Simulation summary

[transition-state theory on optB88-vdW//r2SCAN+rVV10] a-SiO2 slab with 4.1 surface OH per nm², reaction O-H* + AlMe2(OiPr) → O-AlMe2* + iPrOH (AlMe2(OiPr) = isopropoxodimethylaluminium) at a full inhibitor layer of bis(dimethylamino)dimethylsilane (bound by SiMe2(NMe2)2 + H* → SiC4H12N* + C2H7N; 2.1 per nm²), 1.45 nm² cell, gas at 10 Pa (remark: not checked against measurements; one patch of a glass that a learned potential made; the slab has a lower form; with estimated vibrations): Arrhenius activation energy of the gaseous product's desorption step, 250 °C = 0.92 eV, log10[k_des(product) (s⁻¹)] at 250 °C = 8.1